Computed values

Rh4Pt4Sn (I4/mmm) was studied in r²SCAN, where its unscreened Drude plasma frequency ħω_p equals 5.60 eV, its minimum Drude plasma frequency over polarization directions equals 5.48 eV, its plasmonic FOM (−Re ε/Im ε) at 633 nm equals 0.65, its total solar absorptance of an opaque surface equals 25 %, its light transmittance τ_v of a 10 nm layer equals 17 % and its hyperbolic bandwidth equals 0.00 eV. Within r²SCAN+rVV10, CaLa2As3 (calcium lanthanum arsenide) (P-3m1, trigonal) is found to have an unscreened Drude plasma frequency ħω_p of 2.59 eV, a minimum Drude plasma frequency over polarization directions of 2.30 eV, a lowest plasmon energy of 10.37 eV, a total solar absorptance of an opaque surface of 65 %, a light transmittance τ_v of a 10 nm layer of 62 % and a hyperbolic bandwidth of 0.00 eV. the Sc-Hf-Fe compound ScHfFe2 (P4/mmm, tetragonal) was studied in r²SCAN, where its unscreened Drude plasma frequency ħω_p equals 3.32 eV, its lowest plasmon energy equals 12.97 eV, its plasmonic FOM (−Re ε/Im ε) at 633 nm equals 0.09, its total solar absorptance of an opaque surface equals 44 %, its light transmittance τ_v of a 10 nm layer equals 25 % and its mean interband ε″ (800–2500 nm) equals 34. Within r²SCAN, the Sc-Zn-Ga compound Sc2Zn2Ga (Cmmm, orthorhombic) is found to have an unscreened Drude plasma frequency ħω_p of 4.62 eV, a minimum Drude plasma frequency over polarization directions of 3.95 eV, a lowest plasmon energy of 13.96 eV, a plasmonic FOM (−Re ε/Im ε) at 633 nm of 0.17, a total solar absorptance of an opaque surface of 43 % and a light transmittance τ_v of a 10 nm layer of 35 %. Within r²SCAN, Pd3As2 (Ibam) is found to have an unscreened Drude plasma frequency ħω_p of 4.57 eV, a minimum Drude plasma frequency over polarization directions of 4.12 eV, a lowest plasmon energy of 16.97 eV, a plasmonic FOM (−Re ε/Im ε) at 633 nm of 0.21, a total solar absorptance of an opaque surface of 37 % and a light transmittance τ_v of a 10 nm layer of 22 %. Mg3Ru3Ga2B (P-62m) was studied in r²SCAN, where its unscreened Drude plasma frequency ħω_p equals 3.04 eV, its minimum Drude plasma frequency over polarization directions equals 2.64 eV, its lowest plasmon energy equals 18.83 eV, its total solar absorptance of an opaque surface equals 47 %, its light transmittance τ_v of a 10 nm layer equals 27 % and its hyperbolic bandwidth equals 0.00 eV. Within r²SCAN, the Rh-Pd-Sn compound Rh2PdSn2 (P4/mbm, tetragonal) is found to have an unscreened Drude plasma frequency ħω_p of 4.29 eV, a minimum Drude plasma frequency over polarization directions of 3.95 eV, a lowest plasmon energy of 12.38 eV, a total solar absorptance of an opaque surface of 46 %, a light transmittance τ_v of a 10 nm layer of 35 % and a hyperbolic bandwidth of 0.00 eV. Within r²SCAN, YCuSi (yttrium copper silicide) (P63/mmc, hexagonal) is found to have an unscreened Drude plasma frequency ħω_p of 2.87 eV, a minimum Drude plasma frequency over polarization directions of 2.14 eV, a lowest plasmon energy of 15.03 eV, a plasmonic FOM (−Re ε/Im ε) at 633 nm of 0.63, a total solar absorptance of an opaque surface of 46 % and a light transmittance τ_v of a 10 nm layer of 47 %.